Relaxed structures from a DFT study of Ti on Zn's site in ZnS (F-43m)

They can include metastable forms and reference structures, such as a clean host or a free molecule. Learned potentials proposed many of the starting structures, and made any amorphous part.

A periodic cell (S108TiZn107, net moment 2 μB), relaxed in HSE06:
216
Lattice="0 16.1704 0 -16.1704 0 0 0 0 16.1704" pbc="T T T"
Zn -10.782 0 0
Zn -5.388 0 0
Ti 0.001 0 -0.001
Zn -13.45 2.721 0.004
Zn -8.085 2.695 0
Zn -5.4 5.4 0.003
Zn 0 5.388 0
Zn -13.475 8.085 0
Zn -8.085 8.085 0
Zn -2.695 8.085 0
Zn -10.77 10.77 0.003
Zn 0 10.782 0
Zn -2.721 13.45 0.004
Zn -8.085 13.475 0
S -9.433 1.347 1.347
S -4.043 1.349 1.349
S -6.739 4.044 1.348
S -1.349 4.043 1.349
S -14.823 6.737 1.347
S -4.043 6.739 1.348
S -12.127 9.431 1.348
S -1.347 9.433 1.347
S -14.821 12.128 1.349
S -9.431 12.127 1.348
S -12.128 14.821 1.349
S -6.737 14.823 1.347
S -14.764 1.406 1.406
S -12.109 4.061 1.354
S -9.428 6.742 1.35
S -6.742 9.429 1.35
S -4.061 12.11 1.354
S -1.406 14.764 1.406
Zn -13.45 0.004 2.721
Zn -8.085 0 2.695
Zn -16.166 2.721 2.721
Zn -10.775 2.698 2.698
Zn -5.392 2.696 2.696
Zn -13.473 5.396 2.698
Zn -8.084 5.391 2.697
Zn -2.696 5.392 2.696
Zn -10.779 8.086 2.697
Zn -5.391 8.084 2.697
Zn 0 8.085 2.695
Zn -13.474 10.779 2.696
Zn -8.086 10.779 2.697
Zn -2.698 10.775 2.698
Zn -0.004 13.45 2.721
Zn -10.779 13.474 2.696
Zn -5.396 13.473 2.698
Zn -2.721 16.166 2.721
S -6.739 1.349 4.044
S -1.349 1.349 4.043
S -9.43 4.046 4.046
S -4.043 4.043 4.043
S -12.125 6.741 4.046
S -6.738 6.738 4.044
S -1.348 6.739 4.044
S -14.822 9.431 4.044
S -9.433 9.433 4.044
S -4.045 9.43 4.046
S -12.127 12.127 4.043
S -6.741 12.125 4.046
S -14.821 14.821 4.043
S -9.431 14.822 4.044
S -12.109 1.354 4.061
S -14.817 4.061 4.061
S -1.354 12.11 4.061
S -4.061 14.817 4.061
Zn -5.4 0.003 5.4
Zn 0 0 5.388
Zn -13.473 2.698 5.396
Zn -8.084 2.697 5.391
Zn -2.696 2.696 5.392
Zn -10.779 5.392 5.392
Zn -5.39 5.39 5.39
Zn -0.003 5.4 5.4
Zn -13.473 8.086 5.391
Zn -8.085 8.085 5.391
Zn -2.697 8.084 5.391
Zn -16.168 10.77 5.4
Zn -10.78 10.78 5.39
Zn -5.392 10.779 5.392
Zn -13.474 13.474 5.392
Zn -8.086 13.473 5.391
Zn -2.698 13.473 5.396
Zn -10.77 16.168 5.4
S -14.823 1.347 6.737
S -4.043 1.349 6.739
S -9.428 1.35 6.742
S -12.125 4.046 6.741
S -6.738 4.044 6.738
S -1.348 4.044 6.739
S -14.82 6.742 6.742
S -9.432 6.739 6.738
S -4.044 6.738 6.738
S -12.126 9.433 6.738
S -6.738 9.432 6.738
S -1.35 9.428 6.742
S -14.822 12.127 6.739
S -9.433 12.126 6.738
S -4.045 12.125 6.741
S -12.127 14.822 6.739
S -6.742 14.82 6.742
S -1.347 14.823 6.737
Zn -13.475 0 8.085
Zn -8.085 0 8.085
Zn -2.695 0 8.085
Zn -10.779 2.697 8.086
Zn -5.391 2.697 8.084
Zn 0 2.695 8.085
Zn -13.473 5.391 8.086
Zn -8.085 5.391 8.085
Zn -2.697 5.391 8.084
Zn -10.78 8.085 8.085
Zn -5.391 8.085 8.085
Zn 0 8.085 8.085
Zn -13.473 10.779 8.084
Zn -8.085 10.779 8.085
Zn -2.697 10.779 8.086
Zn -10.779 13.473 8.084
Zn -5.391 13.473 8.086
Zn 0 13.475 8.085
S -12.127 1.349 9.431
S -1.347 1.347 9.433
S -6.742 1.35 9.428
S -14.822 4.044 9.431
S -9.433 4.044 9.433
S -4.046 4.046 9.43
S -12.126 6.738 9.433
S -6.738 6.739 9.432
S -1.35 6.742 9.428
S -14.82 9.428 9.428
S -9.432 9.432 9.432
S -4.044 9.433 9.433
S -12.125 12.125 9.43
S -6.738 12.126 9.433
S -1.348 12.127 9.431
S -14.823 14.823 9.433
S -9.428 14.82 9.428
S -4.043 14.822 9.431
Zn -10.77 0.003 10.77
Zn 0 0 10.782
Zn -13.475 2.696 10.779
Zn -8.086 2.697 10.779
Zn -2.698 2.698 10.775
Zn -16.168 5.4 10.77
Zn -10.78 5.39 10.78
Zn -5.392 5.392 10.779
Zn -13.473 8.084 10.779
Zn -8.085 8.085 10.78
Zn -2.697 8.086 10.779
Zn -10.779 10.779 10.779
Zn -5.39 10.78 10.78
Zn -0.003 10.77 10.77
Zn -13.473 13.473 10.775
Zn -8.084 13.473 10.779
Zn -2.696 13.474 10.779
Zn -5.4 16.168 10.77
S -14.821 1.349 12.128
S -9.431 1.349 12.127
S -4.061 1.354 12.109
S -12.127 4.043 12.127
S -6.741 4.046 12.125
S -1.354 4.061 12.109
S -14.822 6.739 12.127
S -9.433 6.738 12.126
S -4.046 6.741 12.125
S -12.125 9.43 12.125
S -6.738 9.433 12.126
S -1.348 9.431 12.127
S -14.817 12.109 12.109
S -9.43 12.125 12.125
S -4.043 12.127 12.127
S -12.109 14.817 12.109
S -6.739 14.822 12.127
S -1.349 14.821 12.128
Zn -2.721 0.004 13.45
Zn -0.004 2.721 13.45
Zn -16.166 13.449 13.45
Zn -13.45 16.166 13.45
Zn -8.085 0 13.475
Zn -10.779 2.696 13.475
Zn -5.396 2.698 13.473
Zn -13.475 5.392 13.475
Zn -8.086 5.391 13.473
Zn -2.698 5.396 13.473
Zn -10.779 8.084 13.473
Zn -5.391 8.086 13.473
Zn 0 8.085 13.475
Zn -13.473 10.774 13.473
Zn -8.084 10.779 13.473
Zn -2.696 10.779 13.475
Zn -10.775 13.473 13.473
Zn -5.392 13.474 13.475
S -12.128 1.349 14.821
S -6.737 1.347 14.823
S -1.406 1.407 14.764
S -14.821 4.043 14.821
S -9.431 4.044 14.822
S -4.061 4.061 14.817
S -12.127 6.739 14.822
S -6.742 6.742 14.82
S -1.347 6.737 14.823
S -14.823 9.433 14.823
S -9.428 9.428 14.82
S -4.043 9.431 14.822
S -12.109 12.11 14.817
S -6.739 12.127 14.822
S -1.349 12.128 14.821
S -14.764 14.764 14.764
S -9.433 14.823 14.823
S -4.043 14.821 14.821
Zn -2.721 2.721 16.166
Zn -10.77 5.4 16.168
Zn -5.4 10.77 16.168
Zn -13.45 13.45 16.166

A periodic cell (S108TiZn107, charge +2), relaxed in HSE06:
216
Lattice="0 16.1704 0 -16.1704 0 0 0 0 16.1704" pbc="T T T"
Ti -10.779 0.001 -0.001
Zn -5.353 0 0
Zn -0.037 0 0
Zn -2.695 2.703 0
Zn -10.78 5.427 0
Zn -5.384 5.397 -0.001
Zn -0.006 5.397 0.001
Zn -13.483 8.085 0
Zn -8.077 8.085 0
Zn -2.695 8.085 0
Zn -10.78 10.743 0
Zn -5.384 10.774 0.001
Zn -0.006 10.774 -0.001
Zn -2.695 13.467 0
Zn -13.539 2.758 0.067
Zn -8.022 13.412 0.067
S -14.839 1.344 1.344
S -9.467 1.313 1.313
S -4.036 1.35 1.35
S -1.347 4.045 1.345
S -12.125 4.058 1.344
S -14.825 6.738 1.345
S -9.431 6.744 1.35
S -4.044 6.737 1.348
S -12.13 9.427 1.35
S -6.735 9.433 1.345
S -1.346 9.434 1.348
S -9.436 12.112 1.344
S -4.043 12.126 1.345
S -6.722 14.826 1.344
S -1.354 14.821 1.35
S -12.091 14.859 1.311
S -6.744 4.037 1.354
S -14.816 12.134 1.354
Zn -2.695 0 2.703
Zn -5.374 2.697 2.697
Zn -0.022 2.711 2.711
Zn -13.491 5.412 2.711
Zn -8.084 5.406 2.697
Zn -2.695 5.395 2.698
Zn -10.78 8.085 2.703
Zn -5.385 8.085 2.698
Zn -0.005 8.085 2.698
Zn -13.477 10.764 2.697
Zn -8.069 10.758 2.711
Zn -2.695 10.776 2.698
Zn -5.368 13.459 2.711
Zn -0.016 13.474 2.697
Zn -13.538 0.067 2.758
Zn -10.848 2.758 2.759
Zn -10.713 13.412 2.758
Zn -8.022 16.103 2.759
S -1.348 1.345 4.045
S -6.744 1.354 4.036
S -14.822 4.042 4.042
S -9.426 4.037 4.036
S -4.043 4.042 4.042
S -12.125 6.738 4.045
S -6.738 6.737 4.042
S -1.347 6.738 4.043
S -14.823 9.433 4.042
S -9.435 9.433 4.045
S -4.043 9.433 4.043
S -12.135 12.134 4.036
S -6.739 12.129 4.042
S -1.347 12.128 4.042
S -14.816 14.816 4.036
S -4.043 14.825 4.045
S -12.125 1.344 4.058
S -9.436 14.826 4.058
Zn -10.78 0 5.427
Zn -5.384 -0.001 5.397
Zn -0.006 0.001 5.396
Zn -13.491 2.711 5.413
Zn -8.084 2.697 5.406
Zn -2.695 2.698 5.395
Zn -10.781 5.397 5.397
Zn -5.387 5.393 5.393
Zn -0.005 5.395 5.395
Zn -13.479 8.085 5.395
Zn -8.082 8.085 5.395
Zn -2.695 8.085 5.393
Zn -10.779 10.774 5.396
Zn -5.385 10.776 5.395
Zn -0.003 10.777 5.393
Zn -13.477 13.474 5.406
Zn -8.069 13.459 5.413
Zn -2.695 13.472 5.395
S -14.825 1.345 6.738
S -9.431 1.35 6.744
S -4.044 1.348 6.736
S -12.125 4.045 6.737
S -6.738 4.042 6.737
S -1.347 4.043 6.737
S -14.823 6.738 6.738
S -9.432 6.737 6.736
S -4.043 6.738 6.737
S -12.128 9.434 6.736
S -6.738 9.433 6.737
S -1.347 9.433 6.737
S -14.823 12.128 6.737
S -9.435 12.126 6.738
S -4.043 12.128 6.738
S -12.13 14.821 6.744
S -6.735 14.825 6.738
S -1.346 14.822 6.736
Zn -13.483 0 8.085
Zn -8.077 0 8.085
Zn -2.695 0 8.085
Zn -10.78 2.703 8.085
Zn -5.385 2.698 8.085
Zn -0.005 2.698 8.085
Zn -13.479 5.395 8.086
Zn -8.082 5.395 8.085
Zn -2.695 5.393 8.085
Zn -10.78 8.085 8.085
Zn -5.387 8.085 8.085
Zn -0.003 8.085 8.085
Zn -13.479 10.775 8.085
Zn -8.082 10.776 8.085
Zn -2.695 10.778 8.085
Zn -10.78 13.467 8.085
Zn -5.385 13.472 8.086
Zn -0.005 13.472 8.085
S -12.13 1.35 9.427
S -6.736 1.345 9.433
S -1.346 1.348 9.434
S -14.822 4.042 9.433
S -9.435 4.045 9.433
S -4.043 4.043 9.433
S -12.128 6.737 9.434
S -6.737 6.738 9.433
S -1.347 6.738 9.433
S -14.823 9.433 9.433
S -9.432 9.434 9.434
S -4.043 9.433 9.433
S -12.125 12.126 9.433
S -6.738 12.128 9.433
S -1.347 12.128 9.433
S -14.825 14.825 9.433
S -9.43 14.821 9.427
S -4.044 14.822 9.434
Zn -10.78 0 10.743
Zn -5.384 0.001 10.774
Zn -0.006 -0.001 10.774
Zn -13.477 2.697 10.764
Zn -8.069 2.711 10.758
Zn -2.695 2.698 10.776
Zn -10.779 5.397 10.774
Zn -5.385 5.395 10.776
Zn -0.003 5.393 10.777
Zn -13.479 8.085 10.776
Zn -8.082 8.085 10.776
Zn -2.695 8.085 10.778
Zn -10.781 10.774 10.774
Zn -5.387 10.777 10.777
Zn -0.005 10.776 10.776
Zn -13.491 13.459 10.758
Zn -8.083 13.474 10.764
Zn -2.695 13.472 10.776
S -9.436 1.345 12.112
S -4.043 1.345 12.126
S -14.817 1.354 12.134
S -12.134 4.037 12.134
S -6.739 4.042 12.129
S -1.347 4.042 12.128
S -14.822 6.737 12.128
S -9.435 6.738 12.126
S -4.043 6.738 12.128
S -12.125 9.433 12.126
S -6.738 9.433 12.128
S -1.347 9.433 12.128
S -14.822 12.129 12.129
S -9.426 12.134 12.134
S -4.043 12.128 12.128
S -12.125 14.826 12.112
S -6.744 14.816 12.134
S -1.347 14.825 12.126
Zn -8.022 0.067 13.412
Zn -10.714 2.758 13.412
Zn -10.848 13.412 13.412
Zn -13.539 16.103 13.412
Zn -2.695 0 13.467
Zn -5.368 2.711 13.459
Zn -0.016 2.697 13.474
Zn -13.477 5.406 13.474
Zn -8.069 5.412 13.459
Zn -2.695 5.395 13.472
Zn -10.78 8.085 13.467
Zn -5.385 8.085 13.472
Zn -0.005 8.085 13.472
Zn -13.491 10.758 13.459
Zn -8.084 10.764 13.474
Zn -2.695 10.776 13.472
Zn -5.374 13.474 13.474
Zn -0.022 13.459 13.459
S -6.722 1.345 14.826
S -1.354 1.35 14.821
S -14.817 4.037 14.816
S -4.043 4.045 14.825
S -9.436 4.058 14.826
S -12.13 6.744 14.821
S -6.736 6.738 14.825
S -1.346 6.737 14.822
S -14.825 9.433 14.825
S -9.431 9.427 14.821
S -4.044 9.434 14.822
S -12.125 12.112 14.826
S -6.744 12.134 14.816
S -1.347 12.126 14.825
S -14.839 14.826 14.826
S -4.036 14.821 14.821
S -12.094 1.313 14.858
S -9.467 14.857 14.858
Zn -8.022 2.758 16.104
Zn -13.539 13.412 16.103

A periodic cell (S108TiZn107, charge +1, net moment 1 μB), relaxed in HSE06:
216
Lattice="0 16.1704 0 -16.1704 0 0 0 0 16.1704" pbc="T T T"
Ti -10.779 0.001 -0.001
Zn -5.375 0 0
Zn -0.016 0 0
Zn -13.506 2.725 0.025
Zn -2.695 2.698 0
Zn -10.78 5.406 0
Zn -5.388 5.393 0
Zn -0.003 5.393 0
Zn -13.478 8.085 0
Zn -8.083 8.085 0
Zn -2.695 8.085 0
Zn -10.78 10.764 0
Zn -5.388 10.778 0
Zn -0.003 10.778 0
Zn -8.055 13.445 0.025
Zn -2.695 13.473 0
S -14.826 1.346 1.345
S -4.041 1.348 1.348
S -12.126 4.046 1.345
S -1.347 4.043 1.345
S -14.823 6.737 1.345
S -9.432 6.739 1.348
S -4.043 6.737 1.347
S -12.128 9.431 1.348
S -6.737 9.433 1.345
S -1.347 9.433 1.347
S -9.434 12.125 1.345
S -4.043 12.127 1.345
S -6.735 14.825 1.345
S -1.349 14.823 1.348
S -9.43 1.35 1.385
S -6.741 4.04 1.354
S -14.82 12.131 1.354
S -12.13 14.821 1.383
Zn -13.516 0.03 2.741
Zn -2.695 0 2.699
Zn -10.811 2.736 2.742
Zn -5.381 2.695 2.698
Zn -0.009 2.703 2.701
Zn -13.483 5.399 2.701
Zn -8.085 5.399 2.698
Zn -2.694 5.392 2.695
Zn -10.78 8.085 2.699
Zn -5.388 8.086 2.695
Zn -0.003 8.084 2.695
Zn -13.476 10.771 2.698
Zn -8.078 10.771 2.701
Zn -2.696 10.778 2.695
Zn -10.75 13.434 2.741
Zn -5.381 13.468 2.701
Zn -0.009 13.475 2.698
Zn -8.044 16.14 2.742
S -1.347 1.347 4.042
S -14.823 4.043 4.042
S -4.042 4.044 4.041
S -12.128 6.737 4.042
S -6.737 6.739 4.041
S -1.348 6.738 4.041
S -14.824 9.432 4.041
S -9.433 9.433 4.042
S -4.042 9.433 4.041
S -6.738 12.128 4.042
S -1.349 12.127 4.042
S -4.043 14.823 4.042
S -12.13 1.35 4.057
S -6.732 1.352 4.051
S -9.428 4.048 4.051
S -12.133 12.122 4.05
S -14.828 14.818 4.05
S -9.431 14.821 4.057
Zn -10.78 0 5.409
Zn -0.009 0.003 5.399
Zn -13.486 2.706 5.406
Zn -8.083 2.698 5.402
Zn -2.694 2.698 5.391
Zn -10.783 5.399 5.399
Zn -5.387 5.393 5.391
Zn -0.003 5.393 5.391
Zn -13.478 8.084 5.391
Zn -8.083 8.086 5.391
Zn -2.695 8.085 5.39
Zn -10.778 10.772 5.399
Zn -5.387 10.777 5.391
Zn -0.003 10.777 5.391
Zn -13.478 13.473 5.402
Zn -8.075 13.465 5.406
Zn -2.696 13.472 5.391
Zn -5.382 16.168 5.399
S -14.827 1.348 6.74
S -9.431 1.349 6.741
S -4.04 1.35 6.738
S -12.128 4.046 6.74
S -6.735 4.045 6.738
S -1.348 4.044 6.737
S -14.824 6.738 6.737
S -9.431 6.741 6.738
S -4.042 6.738 6.737
S -12.13 9.43 6.738
S -6.736 9.432 6.737
S -1.348 9.432 6.737
S -14.825 12.125 6.738
S -9.433 12.124 6.74
S -4.042 12.126 6.737
S -12.129 14.822 6.741
S -6.734 14.823 6.74
S -1.35 14.821 6.738
Zn -13.48 0 8.085
Zn -8.08 0 8.085
Zn -2.695 0 8.085
Zn -10.78 2.7 8.085
Zn -5.385 2.699 8.084
Zn -0.005 2.699 8.086
Zn -13.479 5.395 8.086
Zn -8.082 5.395 8.084
Zn -2.695 5.392 8.085
Zn -10.78 8.085 8.085
Zn -5.388 8.085 8.085
Zn -0.002 8.085 8.085
Zn -13.479 10.775 8.084
Zn -8.082 10.775 8.086
Zn -2.695 10.778 8.085
Zn -10.78 13.47 8.085
Zn -5.385 13.472 8.086
Zn -0.005 13.472 8.084
S -12.129 1.349 9.429
S -6.734 1.348 9.43
S -1.35 1.35 9.432
S -14.825 4.045 9.432
S -9.432 4.046 9.43
S -4.042 4.044 9.433
S -12.13 6.741 9.432
S -6.736 6.738 9.433
S -1.348 6.738 9.433
S -14.824 9.432 9.433
S -9.431 9.43 9.432
S -4.042 9.432 9.433
S -12.128 12.124 9.43
S -6.735 12.125 9.432
S -1.348 12.126 9.433
S -14.827 14.823 9.43
S -9.431 14.822 9.429
S -4.04 14.821 9.432
Zn -10.78 0 10.761
Zn -5.381 0.003 10.771
Zn -13.478 2.698 10.768
Zn -8.075 2.706 10.765
Zn -2.696 2.698 10.779
Zn -10.778 5.399 10.771
Zn -5.387 5.393 10.779
Zn -0.003 5.393 10.78
Zn -13.478 8.086 10.779
Zn -8.083 8.084 10.779
Zn -2.695 8.085 10.78
Zn -10.783 10.772 10.771
Zn -5.387 10.777 10.78
Zn -0.003 10.777 10.779
Zn -13.486 13.465 10.765
Zn -8.083 13.473 10.768
Zn -2.694 13.472 10.779
Zn -0.009 16.168 10.771
S -9.431 1.35 12.113
S -4.043 1.347 12.128
S -14.829 1.352 12.119
S -12.133 4.048 12.119
S -6.738 4.043 12.128
S -1.349 4.044 12.128
S -14.824 6.739 12.128
S -9.433 6.737 12.128
S -4.042 6.738 12.129
S -12.128 9.433 12.128
S -6.737 9.432 12.128
S -1.348 9.433 12.129
S -14.823 12.128 12.128
S -9.428 12.122 12.119
S -4.042 12.127 12.128
S -12.13 14.821 12.113
S -6.732 14.818 12.119
S -1.347 14.823 12.128
Zn -8.044 0.03 13.429
Zn -10.75 2.736 13.429
Zn -10.811 13.434 13.429
Zn -13.517 16.14 13.429
Zn -2.695 0 13.472
Zn -5.382 2.703 13.469
Zn -0.009 2.695 13.472
Zn -13.476 5.399 13.472
Zn -8.078 5.399 13.469
Zn -2.696 5.392 13.475
Zn -10.78 8.085 13.472
Zn -5.388 8.084 13.475
Zn -0.003 8.086 13.475
Zn -13.483 10.771 13.469
Zn -8.085 10.771 13.472
Zn -2.694 10.778 13.475
Zn -5.381 13.475 13.472
Zn -0.009 13.468 13.469
S -6.735 1.346 14.825
S -1.349 1.348 14.822
S -12.131 1.351 14.786
S -14.82 4.04 14.816
S -9.434 4.045 14.825
S -4.043 4.043 14.825
S -12.128 6.739 14.822
S -6.737 6.737 14.825
S -1.347 6.737 14.823
S -14.823 9.433 14.825
S -9.432 9.431 14.822
S -4.043 9.433 14.823
S -12.126 12.125 14.825
S -6.741 12.131 14.816
S -1.347 12.128 14.825
S -14.826 14.824 14.825
S -9.43 14.82 14.786
S -4.041 14.823 14.822
Zn -8.055 2.725 16.146
Zn -13.505 13.446 16.146

A periodic cell (S108TiZn107, charge +1, net moment 1 μB), relaxed in HSE06:
216
Lattice="0 16.1704 0 -16.1704 0 0 0 0 16.1704" pbc="T T T"
Zn -10.765 0 0
Zn -5.406 0 0
Ti 0.001 0.001 -0.001
Zn -8.085 2.699 0
Zn -2.736 2.741 0.031
Zn -5.399 5.399 0.003
Zn 0 5.409 0
Zn -13.47 8.085 0
Zn -8.085 8.085 0
Zn -2.7 8.085 0
Zn -10.772 10.772 0.003
Zn 0 10.761 0
Zn -13.434 13.429 0.031
Zn -8.085 13.472 0
S -9.431 1.349 1.348
S -4.045 1.345 1.346
S -6.737 4.042 1.347
S -1.35 4.057 1.35
S -14.821 6.742 1.349
S -9.43 6.738 1.349
S -4.046 6.741 1.348
S -12.124 9.43 1.348
S -6.741 9.433 1.349
S -1.349 9.429 1.349
S -14.821 12.114 1.35
S -9.433 12.129 1.347
S -12.125 14.826 1.346
S -6.739 14.822 1.348
S -1.35 14.787 1.35
S -14.82 1.384 1.351
S -12.122 4.051 1.352
S -4.048 12.12 1.352
Zn -8.085 0 2.698
Zn -2.725 0.025 2.725
Zn -10.771 2.698 2.695
Zn -5.399 2.701 2.703
Zn -0.031 2.741 2.736
Zn -13.473 5.403 2.698
Zn -8.084 5.391 2.698
Zn -2.706 5.406 2.706
Zn -10.776 8.084 2.698
Zn -5.395 8.086 2.698
Zn 0 8.085 2.7
Zn -13.465 10.765 2.706
Zn -8.086 10.78 2.698
Zn -2.698 10.768 2.698
Zn -16.14 13.43 2.736
Zn -10.772 13.47 2.703
Zn -5.399 13.472 2.695
Zn -13.446 16.146 2.725
S -6.737 1.346 4.043
S -1.346 1.345 4.046
S -12.131 1.354 4.039
S -9.432 4.042 4.043
S -4.043 4.042 4.042
S -14.818 4.051 4.048
S -12.125 6.739 4.045
S -6.738 6.737 4.044
S -1.348 6.741 4.046
S -14.823 9.43 4.046
S -9.432 9.434 4.044
S -4.045 9.432 4.045
S -12.128 12.129 4.042
S -6.739 12.129 4.044
S -1.353 12.12 4.048
S -14.825 14.825 4.046
S -9.433 14.825 4.043
S -4.04 14.817 4.039
Zn -10.778 0.001 5.393
Zn -5.393 0 5.393
Zn 0 0 5.406
Zn -13.475 2.698 5.399
Zn -8.085 2.695 5.392
Zn -2.703 2.701 5.399
Zn -10.778 5.391 5.393
Zn -5.393 5.392 5.393
Zn -0.003 5.399 5.399
Zn -13.472 8.084 5.395
Zn -8.085 8.085 5.392
Zn -2.699 8.086 5.395
Zn -16.168 10.772 5.399
Zn -10.777 10.779 5.393
Zn -5.393 10.78 5.393
Zn -13.468 13.47 5.399
Zn -8.086 13.475 5.392
Zn -2.695 13.472 5.399
S -14.822 1.349 6.739
S -9.433 1.348 6.737
S -4.043 1.346 6.737
S -12.127 4.042 6.739
S -6.738 4.042 6.738
S -1.347 4.042 6.737
S -14.821 6.738 6.74
S -9.432 6.737 6.738
S -4.044 6.737 6.738
S -12.126 9.434 6.738
S -6.738 9.433 6.738
S -1.349 9.433 6.74
S -14.823 12.129 6.737
S -9.433 12.129 6.738
S -4.044 12.129 6.739
S -12.127 14.825 6.737
S -6.737 14.823 6.737
S -1.348 14.822 6.739
Zn -13.473 0 8.085
Zn -8.085 0 8.085
Zn -2.698 0 8.085
Zn -10.778 2.696 8.086
Zn -5.393 2.695 8.084
Zn 0 2.699 8.085
Zn -13.473 5.391 8.086
Zn -8.085 5.391 8.085
Zn -2.698 5.391 8.084
Zn -10.778 8.085 8.085
Zn -5.392 8.085 8.085
Zn 0 8.085 8.085
Zn -13.473 10.78 8.084
Zn -8.085 10.78 8.085
Zn -2.698 10.779 8.086
Zn -10.778 13.475 8.084
Zn -5.393 13.475 8.086
Zn 0 13.472 8.085
S -12.127 1.346 9.433
S -6.737 1.348 9.433
S -1.348 1.349 9.431
S -14.823 4.042 9.433
S -9.433 4.042 9.432
S -4.044 4.042 9.431
S -12.126 6.737 9.432
S -6.738 6.737 9.432
S -1.349 6.738 9.43
S -14.821 9.433 9.43
S -9.432 9.433 9.432
S -4.044 9.434 9.432
S -12.127 12.129 9.431
S -6.738 12.129 9.432
S -1.347 12.129 9.433
S -14.822 14.822 9.431
S -9.433 14.823 9.433
S -4.043 14.825 9.433
Zn -10.778 0 10.778
Zn -5.393 0 10.778
Zn 0 0 10.764
Zn -13.468 2.701 10.771
Zn -8.086 2.695 10.778
Zn -2.695 2.699 10.771
Zn -16.168 5.399 10.772
Zn -10.777 5.392 10.777
Zn -5.393 5.391 10.777
Zn -13.472 8.086 10.775
Zn -8.085 8.085 10.778
Zn -2.699 8.084 10.775
Zn -10.778 10.78 10.777
Zn -5.393 10.779 10.777
Zn -0.003 10.772 10.772
Zn -13.475 13.472 10.771
Zn -8.085 13.475 10.778
Zn -2.703 13.469 10.771
S -14.824 1.345 12.125
S -9.433 1.346 12.127
S -4.04 1.354 12.131
S -12.128 4.042 12.128
S -6.739 4.042 12.126
S -1.352 4.051 12.122
S -14.823 6.741 12.124
S -9.432 6.737 12.126
S -4.045 6.739 12.125
S -12.125 9.432 12.125
S -6.738 9.434 12.126
S -1.348 9.43 12.124
S -14.818 12.12 12.122
S -9.432 12.129 12.126
S -4.043 12.129 12.128
S -12.131 14.817 12.131
S -6.737 14.825 12.127
S -1.346 14.825 12.124
Zn -13.446 0.025 13.445
Zn -16.14 2.741 13.434
Zn -0.031 13.429 13.434
Zn -2.725 16.146 13.445
Zn -8.085 0 13.473
Zn -10.772 2.701 13.468
Zn -5.399 2.698 13.475
Zn -13.465 5.406 13.465
Zn -8.086 5.391 13.472
Zn -2.698 5.403 13.473
Zn -10.776 8.086 13.472
Zn -5.395 8.084 13.472
Zn 0 8.085 13.47
Zn -13.473 10.768 13.473
Zn -8.084 10.78 13.472
Zn -2.706 10.765 13.465
Zn -10.771 13.472 13.475
Zn -5.399 13.47 13.468
S -12.125 1.345 14.824
S -6.739 1.349 14.822
S -1.351 1.384 14.82
S -9.433 4.042 14.823
S -14.821 4.057 14.82
S -4.048 4.051 14.818
S -12.124 6.741 14.822
S -6.74 6.738 14.821
S -1.349 6.742 14.821
S -14.822 9.429 14.821
S -9.43 9.433 14.821
S -4.046 9.43 14.822
S -12.122 12.12 14.818
S -6.737 12.129 14.823
S -1.35 12.114 14.821
S -14.82 14.786 14.819
S -9.431 14.822 14.822
S -4.046 14.826 14.824
Zn -13.434 2.742 16.14
Zn -2.736 13.43 16.14
Zn -10.772 5.399 16.167
Zn -5.399 10.772 16.168
